Calculated properties

Q: What does HSE06 on r2SCAN geometries give for an O atom (bonded to 1 In and 3 Zn; 3.47 Å from the defect) at an O vacancy holding two H (charge +2; as one H on metal and a hydroxyl; the missing O was bonded to 2 In and 1 Ga; nearest metals Ga at 1.7 Å, In at 2.1 Å, Zn at 3.2 Å, In at 3.3 Å and Zn at 3.4 Å) in amorphous oxide with a metal composition of In:Ga:Zn = 5:1:6 (remark: such values missed their lab check; a learned potential made the glass)?
A: The oxygen-17 quadrupolar coupling C_Q is 2.90 MHz.